Calculated properties

Cl1 O1 Tb1 (space group P4/nmm), 600 K; r2SCAN; lattice thermal conductivity along the a axis within a single 100 nm grain 3.4 W/(m·K); lattice thermal conductivity along the b axis within a single 100 nm grain 3.4 W/(m·K); lattice thermal conductivity along the c axis within a single 100 nm grain 0.73 W/(m·K)
MgZrPd2Sb2 (space group I-42d), at 300 K; r2SCAN; lattice thermal conductivity along the a axis within a single 100 nm grain 4.4 W/(m·K); lattice thermal conductivity along the b axis within a single 100 nm grain 4.4 W/(m·K); lattice thermal conductivity along the c axis within a single 100 nm grain 4.3 W/(m·K)
BaMgTe2O7 (space group Ama2), at 600 K; r2SCAN; lattice thermal conductivity along the a axis within a single 100 nm grain 2.9 W/(m·K); lattice thermal conductivity along the b axis within a single 100 nm grain 0.86 W/(m·K); lattice thermal conductivity along the c axis within a single 100 nm grain 2.0 W/(m·K)
Ge1 O3 Sr1 (space group C2/c), 600 K; r2SCAN; lattice thermal conductivity along the a axis within a single 100 nm grain 1.1 W/(m·K); lattice thermal conductivity along the b axis within a single 100 nm grain 1.0 W/(m·K); lattice thermal conductivity along the c axis within a single 100 nm grain 1.6 W/(m·K)
Cu3TaTeSe2S (space group Cm), at 300 K; r2SCAN; lattice thermal conductivity along the a axis within a single 100 nm grain 2.3 W/(m·K); lattice thermal conductivity along the b axis within a single 100 nm grain 2.4 W/(m·K); lattice thermal conductivity along the c axis within a single 100 nm grain 2.4 W/(m·K)
Ga4 S7 Sr1 (space group Pmn21), 300 K; r2SCAN; lattice thermal conductivity along the a axis within a single 100 nm grain 0.61 W/(m·K); lattice thermal conductivity along the b axis within a single 100 nm grain 0.96 W/(m·K); lattice thermal conductivity along the c axis within a single 100 nm grain 0.89 W/(m·K)
ZrCuSiAs-type LaZnAsO, 300 K; r2SCAN; lattice thermal conductivity along the a axis within a single 100 nm grain 5.6 W/(m·K); lattice thermal conductivity along the b axis within a single 100 nm grain 5.6 W/(m·K); lattice thermal conductivity along the c axis within a single 100 nm grain 1.6 W/(m·K)
O1 Sb2 Sr2 Zn2 (space group P63/mmc), 300 K; r2SCAN; lattice thermal conductivity along the a axis within a single 100 nm grain 3.0 W/(m·K); lattice thermal conductivity along the b axis within a single 100 nm grain 3.0 W/(m·K); lattice thermal conductivity along the c axis within a single 100 nm grain 2.1 W/(m·K)